Computed values

At the rev-vdW-DF2 level, the band of the torsion of OH bonded to Si (one mode per cell) at the reacting site before the step O-H* + SiMe2(NMe2)2 → O-SiMe(NMe2)2* + CH4 on amorphous SiO₂ with 4.1 OH/nm² (lateral cell size 1.5 nm²) (remark: such values missed their lab check in r2SCAN+rVV10; one small patch, and a learned potential made the glass; less sure, as it couples to atoms that were held) shows a harmonic normal-mode frequency of 508 cm^-1.

At the rev-vdW-DF2 level, the reaction Rh(C2H4)2(Cp)* → Rh(C2H4)(Cp)* + C2H4* on Rh(111) precovered with 10.2 O per nm² (simulation cell of 1.57 nm² in the surface plane) (remark: this method missed its lab check on clean surfaces' barriers; includes a transfer of charge that depends on the cell, and is probably overstated) shows an activation barrier relative to the adsorbed reactant of 0.44 eV.

At the HISS level, F on O's site in amorphous In-Ga-Zn oxide (In:Ga:Zn = 3:2:1) (at an O site originally bonded to Ga at 1.82 Å, Zn at 1.88 Å, In at 2.14 Å) (remark: a learned potential made the glass; not checked against measurements; one site in one model) shows an incorporation energy of ½F₂ into the O vacancy (initial charge 0, final charge +1, Fermi energy at the CBM, negative if exothermic) of -4.62 eV and an incorporation energy of ½F₂ into the O vacancy (initial charge +2, final charge +1, Fermi energy at the CBM, negative if exothermic) of -5.26 eV.

At the DFT-r2SCAN level, a Zn atom (bonded to 3 O; to 4 O without the defect; 1.98 Å from the defect) at an O vacancy (charge 0; the missing O was bonded to 1 Ga and 3 Zn; nearest metals Zn at 1.5 Å, Ga at 1.7 Å, Zn at 2.0 Å, Zn at 3.1 Å and Zn at 3.2 Å) in a-GaZnO (Ga:Zn = 1:2) (remark: such values missed their lab check; a learned potential made the glass) shows a C_Q(⁶⁷Zn) of -35.3 MHz and an asymmetry η_Q of the quadrupole coupling tensor of 0.78.

According to r2SCAN-D4//ωB97X-D3(BJ), the dissociation of an isolated SbFBr molecule into SbF and Br⁻ upon capture of a free electron (remark: not checked against measurements) has a thermochemical threshold at 0 K of -0.43 eV.

According to DFT-HSE06, the point defect B_Si in 4H-silicon carbide (4H polytype, charge 0, spin 1/2, on the hexagonal site of Si, about Cs symmetry, nucleus: Si with 4 C at 1.86 to 1.89 Å, 1.86 Å from the atom with the most spin, mean of 2 alike) (remark: the isotropic part lacks core polarization) has a ²⁹Si principal hyperfine coupling constant (smallest in magnitude) of 26.2 MHz, a middle principal silicon-29 HFC value by magnitude of 27.2 MHz and a ²⁹Si HF tensor principal value A_ii (largest in magnitude) of 28.9 MHz.

According to rev-vdW-DF2 on r2SCAN+rVV10 geometries, one Sc atom on free-standing graphene with a divacancy (remark: the same calculation in r2SCAN+rVV10 missed its lab check) has an E_ads at the most favorable site, referenced to the isolated atom, positive for binding of 5.28 eV, an E_TS (through-sheet penetration, free atom = 0) of -4.20 eV, a most favorable site energy, adatom on the perfect sheet as reference of -3.73 eV and an energy at the through-sheet saddle point with respect to an adatom on the defect-free sheet of -2.66 eV.

According to r2SCAN on r2SCAN+rVV10 geometries, a C atom (bonded to 3 H and C) of intact adsorbed EtSH on clean α-Al₂O₃(0001) (adsorbed at an areal density of 0.73/nm²) has a ground-state Bader charge of C of 0.00 e, a Bader charge on C in the core-hole state, including the charge of the hole of -1.11 e and an extra electrons in the adsorbate's Bader volumes with the core hole relative to the ground state (overestimate of charge transfer) of 0.08.

At the rev-vdW-DF2 level, an adsorbed NH₂ layer on Si-terminated h-MoSi₂(10-11) (simulation cell of 1.07 nm² in the surface plane) (remark: not checked against measurements) shows an E_form per adsorbate (mean, 0.9 nm⁻², reference states NH₃(g), H₂(g)) of -1.24 eV and an E_form per adsorbate (mean, 3.7 nm⁻², reference states NH₃(g), H₂(g)) of -0.99 eV.

According to ωB97M-V//ωB97X-D3(BJ), the gas-phase reaction e + CH₄ → CH₃ + H⁺ + 2e has a thermochemical threshold at 0 K of 17.91 eV.

At the RPBE//rev-vdW-DF2 level, the elementary step CH₂CH* + * → CH₂* + CH* on Ru(0001) shows an activation barrier relative to the adsorbed reactant of 1.02 eV.

At the r2SCAN with half a core hole level, an O atom (of a hydroxyl; neighbours In at 2.19 Å (which has 6 O), In at 2.20 Å (5 O), In at 2.29 Å (5 O); H at 0.997 Å; 1.0 Å from the defect) at interstitial H (charge +1; as a hydroxyl; nearest metals In at 2.5 Å, In at 2.7 Å, In at 2.7 Å, Zn at 2.7 Å and Ga at 2.7 Å) in non-crystalline InGaZnO₄ formed by cooling at 3 kelvin per picosecond (broadened by 1 eV, energy scale aligned to the experimental peak of ZnO) (remark: such values missed their lab check; a learned potential made the glass) shows a X-ray absorption onset E_onset at the O K edge (0.25 Mb criterion) of 533.52 eV, a spectral centroid E_c of the oxygen K-edge absorption in the range 528 to 548 eV of 539.96 eV, an O K-edge NEXAFS peak position (1st of 2) of 536.6 eV and an O K-edge XAS peak position (peak 2 of 2) of 540.1 eV.